compound  symmetry  theory  bulk resistivity × MFP, c direction [10⁻¹⁶ Ω m²]
GaPdSr  P-6m2, no. 187  DFT-r2SCAN  17.24
RuSi  P4/nmm, no. 129  DFT-PBEsol  27.90